Formula  Case  Functional  Result
intermediate in the aqueous cleavage of the Ge-Si bond of GeH(SiH3)(OH)-SiH3 (a cluster model of SiGe) by OH⁻ with N(CH3)4⁺  3 further explicit waters, etchant at 1 mol/L, its parts already together, direct path with no adduct; at this point: with the bond broken and a new group on the center  B3LYP-D4/C-PCM  interatomic distance r(Ge-Si) for the bond to the departing group 4.289 Å
second intermediate in the aqueous oxidation of the Ge-Si bond of Ge(SiH3)3-SiH3 (a cluster model of SiGe) by H2O2 with NH3  3 further explicit waters, etchant at 1 mol/L, its parts already together, multistep oxidation; at this point: with the bond broken and nothing in its place  B3LYP-D4/C-PCM  interatomic distance r(Ge-Si) for the bond to the departing group 4.438 Å
the first transition state in the aqueous oxidation of the Ge-Si bond of Ge(SiH3)2(OH)-SiH3 (a cluster model of SiGe) by H2O2 with NH3  3 further explicit waters, etchant at 1 mol/L, its parts already together, multistep oxidation; at this point: Si-O forms and H transfer  B3LYP-D4/C-PCM  interatomic distance r(Ge-Si) for the bond to the departing group 2.398 Å; imag. freq. (abs. value) 315 cm⁻¹